Sr2CaV2O8 [R-3m] was studied in r2SCAN, where its average partial charge on strontium by Bader partitioning equals 1.65 e, its average partial charge on calcium by Bader partitioning equals 1.69 e, its average partial charge on vanadium by Bader partitioning equals 2.24 e and its average partial charge on oxygen by Bader partitioning equals -1.18 e.